Simulation summary

According to r2SCAN+rVV10, Al(NMe2)3 adsorbed on α-quartz SiO2(0001) with 9.7 geminal silanols per nm² (coverage 0.70 per nm², intact) (remark: at best metastable, as a reacted form is lower in r2SCAN+rVV10) has a nearest nonbonded approach of adsorbate H to surface O of 2.54 Å.